Computed values

SevenNet-0 (machine-learned potential) gives Mn3Ni2 in P4/mmm, no. 123 a C44 of 82.99 GPa, a Hill-averaged Poisson ratio of 0.378, a longitudinal wave velocity of the polycrystalline aggregate of 5.330 km s⁻¹, a transverse acoustic velocity v_T in polycrystalline form of 2.359 km s⁻¹ and a Θ_D (elastic) of 349.2 K.
PET-MAD-S 1.6 (machine-learned potential) gives ordered PtCdSe0.5Te1.5 in I4/mmm, no. 139 a C44 of 8.36 GPa and a Hill-averaged Poisson ratio of 0.371.
MACE-MPA-0 (machine-learned potential) predicts that Mn2Zn2N in P4/mmm has a C44 of 52.02 GPa, a Hill-averaged Poisson ratio of 0.312, a longitudinal wave velocity of the polycrystalline aggregate of 4.533 km s⁻¹, a transverse acoustic velocity v_T in polycrystalline form of 2.369 km s⁻¹ and a Θ_D (elastic) of 338.2 K.
PET-OMat-S (machine-learned potential) predicts that MnPtNi2 in P4/mmm, no. 123 has a C44 of 131.7 GPa, a Hill-averaged Poisson ratio of 0.260, a longitudinal wave velocity of the polycrystalline aggregate of 4.909 km s⁻¹, a transverse acoustic velocity v_T in polycrystalline form of 2.797 km s⁻¹ and a Θ_D (elastic) of 397.8 K.
MACE-MPA-0 (machine-learned potential) predicts that Al4PNSb2 in I-42m, no. 121 has a C44 of 33.63 GPa, a Hill-averaged Poisson ratio of 0.368, a longitudinal wave velocity of the polycrystalline aggregate of 5.477 km s⁻¹, a transverse acoustic velocity v_T in polycrystalline form of 2.499 km s⁻¹ and a Θ_D (elastic) of 302.9 K.
DFT-PBEsol predicts that ordered Mg0.5Hg0.5S0.25Se0.75 in P3m1, no. 156 (in the Mg2Cd2SSe3 lattice) has a C44 of 12.08 GPa, a Hill-averaged Poisson ratio of 0.383, a longitudinal wave velocity of the polycrystalline aggregate of 3.592 km s⁻¹, a transverse acoustic velocity v_T in polycrystalline form of 1.564 km s⁻¹ and a Θ_D (elastic) of 176.9 K.
PET-OMAD-S (machine-learned potential) gives Cu2Ge3 in P6_3/mmc, no. 194 (in the Au2Ge3 lattice) a C44 of 5.28 GPa, a Hill-averaged Poisson ratio of 0.330, a longitudinal wave velocity of the polycrystalline aggregate of 2.862 km s⁻¹, a transverse acoustic velocity v_T in polycrystalline form of 1.443 km s⁻¹ and a Θ_D (elastic) of 178.7 K.
PET-OMAD-S (machine-learned potential) gives PtAgSn6 in R-3 a C44 of 11.16 GPa, a Hill-averaged Poisson ratio of 0.419, a longitudinal wave velocity of the polycrystalline aggregate of 2.969 km s⁻¹, a transverse acoustic velocity v_T in polycrystalline form of 1.107 km s⁻¹ and a Θ_D (elastic) of 128.9 K.
PET-OMAD-S (machine-learned potential) predicts that Ca4PS2Cl in I4/mmm, no. 139 has a C44 of 27.78 GPa, a Hill-averaged Poisson ratio of 0.224, a longitudinal wave velocity of the polycrystalline aggregate of 6.158 km s⁻¹, a transverse acoustic velocity v_T in polycrystalline form of 3.671 km s⁻¹ and a Θ_D (elastic) of 425.4 K.
PET-OMAD-S (machine-learned potential) gives Sc4ZrCd5 in P4/mmm, no. 123 a C44 of 57.76 GPa, a Hill-averaged Poisson ratio of 0.331, a longitudinal wave velocity of the polycrystalline aggregate of 4.141 km s⁻¹, a transverse acoustic velocity v_T in polycrystalline form of 2.084 km s⁻¹ and a Θ_D (elastic) of 252.0 K.
MACE-MPA-0 (machine-learned potential) gives CaBe2Ge2-type UCo2P2 a C44 of 101.8 GPa, a Hill-averaged Poisson ratio of 0.294, a longitudinal wave velocity of the polycrystalline aggregate of 5.240 km s⁻¹, a transverse acoustic velocity v_T in polycrystalline form of 2.831 km s⁻¹ and a Θ_D (elastic) of 392.6 K.
PET-OMAD-S+D3(BJ) (machine-learned potential) predicts that AgAlGeS4 in I-4, no. 82 has a C44 of 28.32 GPa, a Hill-averaged Poisson ratio of 0.301, a longitudinal wave velocity of the polycrystalline aggregate of 4.327 km s⁻¹, a transverse acoustic velocity v_T in polycrystalline form of 2.308 km s⁻¹ and a Θ_D (elastic) of 279.3 K.